Q: What does r2SCAN+U give for ClCoO₃Sr₂ (I4mm)?
A: The formation energy is -2.4 eV per atom.

Q: What does r2SCANh give for sodium yttrium sulfide (R-3m)?
A: The formation energy is -2.2 eV per atom.